the gas-phase dissociation Hf(OMe)4(NCMe) → Hf(OMe)3(NCMe) + OCH3 (NCMe: acetonitrile) was studied in PBE0-D3(BJ)//ωB97X-D3(BJ) (remark: not checked against measurements), where its bond strength (BDE, 0 K) equals 3.95 eV.
the cleavage of the Si–Ge bond by aqueous OH⁻ in the SiH(SiH3)2-GeH3 cluster model of SiGe (with 3 extra explicit water molecules and 1 M etchant, via an associative route) was studied in LC-ωPBE-D3(BJ)/SMD//B3LYP-D4 (remark: this method missed its lab check), where its G_rel of the reactant complex (RC) at 25 °C, with the infinitely separated reactants set to zero equals 32.8 kJ/mol, its activation free energy from the separated reactants to the first transition state (Si–O bond formation) at 25 °C equals 61.4 kJ/mol, its G(first intermediate, adduct) − G(separated reactants) at 25 °C equals 42.8 kJ/mol, its G(TS2) − G(separated reactants) for the Si–Ge bond-breaking step at 25 °C equals 79.4 kJ/mol, its Gibbs free energy of the second intermediate (bond cleaved, new group on the central atom) relative to the separated reactants at 25 °C equals 37.9 kJ/mol and its ΔG‡ for H transfer via TS3 measured from the separated reactants at 25 °C equals 52.5 kJ/mol.